{"formula": "SrGeCl6", "sg": "Fm-3m", "xc": "PBEsol", "volume [Å³ per atom]": 34}